DFT results

SrIn4 [R-3m, no. 166] by r2SCAN meta-GGA -> E_f -0.27 eV per atom
CuFeCl4 [I-4, no. 82] by r2SCAN+U -> E_f -0.92 eV per atom
CdCrO4 [I41/amd] by DFT (PBE) -> E_f -1.55 eV per atom
CoSi(OH)6 [P1, no. 1] by r2SCAN+rVV10 -> E_f -1.47 eV per atom